Computed values

According to PET-OMAD-S (machine-learned potential), SnPbS2 in P4/mmm has a V/N of 24.7 Å3/atom.
According to DFT-PBEsol, Na2FeCdAs2 in P-4m2, no. 115 has a density of states within about 0.2 eV of the Fermi energy of 0.744 states/eV per atom, a spin polarization ratio near the Fermi energy of -66.41 % and a max. atomic spin moment m_s of 2.939 μB.